Calculated properties

V_O with added N near the a-HfO2/a-In2O3 interface (z = 2.0 Å into amorphous HfO2, with z = 0 at interface 1) was studied in HISS (remark: one site in one model; the passivant doesn't stay bonded at the defect; the defect moves or rebonds away from this site; includes a wider rearrangement of the stack; the same calculation in HSE06 missed its lab check), where its Fermi level above the amorphous In2O3 VBM at which charge states +5 and +4 have equal formation energy equals 1.43 eV.